Calculated properties

With DFT-PBEsol, we obtain for Os solute substituting for Ta at the edge dislocation with Burgers vector 1/2⟨111⟩ in Ta (Im-3m, #229) (slip vector 1/2⟨111⟩ on (110), line sense along ⟨112⟩, one defect per 8.0 Å of dislocation length) a distance between Os and its closest neighboring atom in the bulk of 2.78 Å and a q_Löwdin(Os), bulk of 0.25 e.
Calculations on a surface Hf atom (bonded to 6 O, and to Cl of the adsorbate; 1.1 Å below the adsorbate-free surface's top heavy atom; one of 2 alike) beside intact adsorbed SiCl4 on bare, unpassivated (001) surface of the monoclinic polymorph of HfO2 (adsorbed at an areal density of 0.95/nm²) with PBEsol ΔSCF on r2SCAN+rVV10 geometries (remark: its lab check passed, but had no case like this; the surface is metastable, as it has a lower form; its calibration, in a metal, may not carry over; at best metastable, as a reacted form is lower; less sure for a transition metal in a compound) yield a BE(Hf 4f7/2) relative to E_vac of the surface prior to adsorption (single-line experimental calibration) of 21.92 eV.
With HSE06 on r2SCAN geometries, we obtain for an O atom (bonded to 4 In; 3.86 Å from the defect) at two interstitial H from a split H2 (charge 0; as one H on metal and a hydroxyl; the metals nearest to either H are In at 1.8 Å, Zn at 2.3 Å, In at 2.6 Å, In at 2.8 Å and In at 3.2 Å) in amorphous InZnO_x (In/Zn = 5/1) (remark: such values missed their lab check; a learned potential made the glass) a ¹⁷O C_Q of -1.66 MHz.
With PBEsol (partly with r2SCAN force constants) + T-matrix and Boltzmann transport, we obtain for the Cr_In defect in c-In2O3 (In site with C2 symmetry, neutral charge state, 3 unpaired electrons) (remark: the same calculation in r2SCAN missed its lab check; leaves out scattering by the defect's spin or reorientation; sensitive to a small gap between the defect's levels) a κph (T = 300 K, n_def = 1 × 10¹⁷ cm⁻³) of 12.8 W m⁻¹ K⁻¹, a phonon heat conductivity for 1 × 10¹⁸ defects per cubic centimetre at 300 K of 12.8 W m⁻¹ K⁻¹, a phononic thermal conductivity at 300 K with 1 × 10¹⁹ defects per cubic centimetre of 12.7 W m⁻¹ K⁻¹, a 300 K lattice thermal conductivity at a defect density of 1E20 cm-3 of 12.2 W m⁻¹ K⁻¹ and a 300 K lattice thermal conductivity at a defect density of 1E21 cm-3 of 9.63 W m⁻¹ K⁻¹.